First-principles data

We ran r2SCAN+rVV10 on a SrNi2Ga2(100) slab (space group I4/mmm, No. 139) (12.4 Å film) and found that its work function is 3.77 eV. When a RuCuGa2(110) slab (space group P4/mmm, No. 123) (6.6 Å film) is calculated with DFT (PBEsol), the work function is 4.78 eV. We ran r2SCAN meta-GGA on the (100) surface of PtCu2Al (space group I-4m2) (5.6 Å film) (remark: doubtful) and found that its work function is 4.69 eV. We ran r2SCAN+rVV10 on a CaYTeSe(11-20) slab (space group R3m, No. 160) (8.4 Å film) and found that its work function is 2.81 eV. When a slab cut parallel to the (110) plane of Mg4Ag5Zn (about 9 Å thick, with Cd for the outermost Mg) is calculated with DFT (PBEsol), the work function is 4.53 eV. We ran DFT (PBEsol) on a Fe3Si(0001) slab (space group P6_3/mmc, No. 194) (8.1 Å film) and found that its work function is 5.02 eV. We ran r2SCAN meta-GGA on an YbPb(110) slab (space group P4/mmm, No. 123) (12.5 Å film) and found that its work function is 3.34 eV. When a Nb4Au(001) slab (space group C2/m, No. 12) (5.4 Å film) is calculated with DFT-LDA, the work function is 3.79 eV. When a 2D sheet of Hf2NbTe6 is calculated with HSE06 hybrid DFT, the work function is 4.71 eV. When the (100) surface of Au2Ag3Zn6 (space group C2/m) (6.2 Å film) is calculated with GAM (remark: doubtful), the work function is 4.06 eV. When an YSc4(110) slab (space group I4/mmm, No. 139) (7.0 Å film) is calculated with DFT (PBEsol), the work function is 3.05 eV. We ran r2SCAN meta-GGA on the (11-20) surface of Sc4ZnC2Bi (space group P-6m2) (8.4 Å film) and found that its work function is 2.84 eV.